Calculations on BCl3 adsorbed on amorphous Al2O3 with 7.2 OH per nm² (1.11 nm² cell) with r2SCAN+rVV10 (remark: includes a surface proton's move; one patch of a glass that a learned potential made; the slab has a lower form) yield a minimum B(molecule)–O(surface) distance of 1.49 Å, a minimum Cl(molecule)–H(surface) distance of 2.42 Å, a maximum B-Cl bond elongation upon adsorption of 8 % and a net Bader charge on the adsorbed molecule of -0.03 e.

Calculations on BCl3 adsorbed on methyl-functionalized amorphous SiO2 (model of SiOCH) with 2.8 Si-CH3/nm² and 1.4 OH/nm² (cell footprint 1.45 nm²) with r2SCAN+rVV10 (remark: one patch of a glass that a learned potential made; the slab may have a lower form) yield a minimum B(molecule)–O(surface) distance of 1.60 Å, a minimum Cl(molecule)–H(surface) distance of 2.43 Å, a maximum B-Cl bond elongation upon adsorption of 5 % and a net Bader charge on the adsorbed molecule of -0.03 e.